A C atom (in a molecule with no bond to the surface; bonded to 2 H and 2 C) of intact adsorbed (3-aminopropyl)triethoxysilane on am-SiO2 with a surface OH concentration of 4.1 per nm² (coverage 0.69 × 10¹⁴ cm⁻²) was studied in r2SCAN ΔSCF on r2SCAN+rVV10 geometries (remark: its lab check passed, but had no case like this; one small patch, and a learned potential made the glass; the surface is metastable, as it has a lower form), where its E_B(C 1s) (adsorbate-free surface E_vac = 0, calibrated to one experimental line) equals 290.64 eV. A C atom (bonded to 3 H and C) of intact adsorbed butanal on Ru(0001), with a quarter layer of O in hcp hollows (2×2) (coverage 0.99 per nm²) was studied in RPBE ΔSCF on r2SCAN+rVV10 geometries (remark: its lab check passed, but had no case like this), where its C 1s core-level binding energy (CLBE, Fermi-level reference, aligned to one measured peak) equals 284.61 eV. A C atom (in C6H17HfN2O; bonded to 3 H and C; one of 2 alike) of the adsorbed product of the step O-Hf(NEtMe)3* + H2O → O-Hf(NEtMe)2(OH)* + HNEtMe (earlier: Hf(NEtMe)4 binds at O-H and loses NEtMe as HNEtMe) on hydroxylated m-HfO2(001) at a bridging OH coverage of 7.6 nm⁻² (coverage 0.95 × 10¹⁴ cm⁻²) was studied in PBEsol ΔSCF on r2SCAN+rVV10 geometries (remark: its lab check passed, but had no case like this; the product may have lower forms), where its E_B(C 1s) (adsorbate-free surface E_vac = 0, calibrated to one experimental line) equals 289.53 eV.